Simulation summary

- In in I4/mmm: r2SCAN cohesion energy 2.40 eV/atom [measured: cohesive energy 2.52 eV per atom (0 K)]
- Zr2Co in I4/mcm: r2SCAN cohesion energy 5.52 eV/atom
- C15 ZrMo2: r2SCAN cohesion energy 5.77 eV/atom
- monoclinic Cu6Sn5: r²SCAN+rVV10 cohesion energy 3.84 eV/atom
- rubidium in Im-3m: r2SCAN cohesion energy 0.75 eV/atom [measured: cohesive energy 81 kJ/mol (atomization enthalpy)]
- chromium(II) fluoride in P2_1/c, r2SCAN+U relaxed structure: RPA cohesion energy 4.29 eV/atom [measured: cohesive energy 4.75 eV per atom (heats of formation)]
- tetragonal BaC2 in I4/mmm, on the r2SCAN structure: AFQMC cohesion energy 5.78 eV/atom
- Ni3Ti-type TiPd3: r2SCAN cohesion energy 4.90 eV/atom
- Na6Si3OS8 in P21/c: r2SCAN cohesion energy 3.99 eV/atom
- ytterbium hexaboride in Pm-3m: r²SCAN+rVV10 cohesion energy 6.21 eV/atom
- Na2Ta4O11 in R-3c: r²SCAN+rVV10 cohesion energy 6.97 eV/atom
- RbAg2SbS4 in P3_221: r2SCAN cohesion energy 3.09 eV/atom
- 1T-zirconium disulfide: r2SCAN cohesion energy 5.64 eV/atom [measured: cohesive energy 5.98 eV per atom (heats of formation)]
- hexagonal PtPb, structure relaxed at the r²SCAN level: RPA cohesion energy 4.56 eV/atom
- B2 YRh: r2SCAN cohesion energy 5.65 eV/atom
- helvite (Be3Mn4Si3O12S): r2SCAN cohesion energy 5.88 eV/atom